DFT results

LaIn3 (Pm-3m), (111) surface, 10.9 Å film / GGA-PBEsol / mean distance to the nearest neighbour: 3.223 Å / distance between the film's outermost nuclei: 8.164 Å / shortest distance between two atoms: 3.131 Å
rhombohedral trinickel disulphide (0001) surface, 7.1 Å film / GGA-PBE / mean distance to the nearest neighbour: 2.215 Å / distance between the film's outermost nuclei: 6.156 Å / shortest distance between two atoms: 2.178 Å
CoNi2Al3 (10-10) surface (P-3m1), 3.5 Å film / GGA-PBEsol / mean distance to the nearest neighbour: 2.347 Å / distance between the film's outermost nuclei: 2.364 Å / shortest distance between two atoms: 2.303 Å
W2S3Se (Cm), nanosheet, 2 layers / PBE+D3(BJ) / mean distance to the nearest neighbour: 2.427 Å / height between the outermost atoms: 9.707 Å / mean spacing of the layers: 6.179 Å